Simulation summary

With r2SCAN, we obtain for Al₂TiO₅ (P1̄) a mean atomic volume of 9.3 Å³ per atom.

With r2SCAN+U, we obtain for CuAlSiO4 (R-3) a mean atomic volume of 12.0 Å³ per atom.